At the r2SCAN level, LaInSb2Te6 (space group Imm2) shows a minimum optical phonon frequency ω_min at the Γ point (imaginary modes negative) of -64.77 cm⁻¹.
According to r2SCAN+rVV10, ordered Hf3Te0.5Se1.5 (space group Amm2) (+1.5% equibiaxial strain in (001), other strain components zero) has an electronic density of states near the Fermi level (within about 0.2 eV) of 0.336 states/eV per atom, a strain energy E_s of 8.319 meV/atom and a mean in-plane stress σ_∥ (positive = tensile) of 3.870 GPa.
According to PET-MAD-S 1.6 (machine-learned potential), the Ca-Cu-Au-Bi compound Ca6Cu2AuBi3 (space group Immm) has a V/N of 27 Å3/atom.
According to HSE06, the cesium rubidium lithium sulfide CsRbLi2S2 (space group P4mm) has a V/N of 25 Å3/atom.
According to r2SCAN, Sc3RuGa2Al3 (space group P-62m) has a formation energy of -0.7 eV per atom.
At the PBEsol level, ordered In0.5Ga0.5Te (space group Cm) shows a highest Gamma-point phonon wavenumber of the calculated cell of 224.2 cm⁻¹.
At the r2SCAN level, Pd2P4S5O7 (space group P1) shows a hole effective mass (harmonic mean over directions) of 2.732 m0 and a highest Gamma-point phonon wavenumber of the calculated cell of 1186 cm⁻¹.
At the HISS+SOC level, MoIrGe (space group F-43m) (remark: without LO-TO splitting) shows a highest Γ-point phonon frequency of 241 cm⁻¹.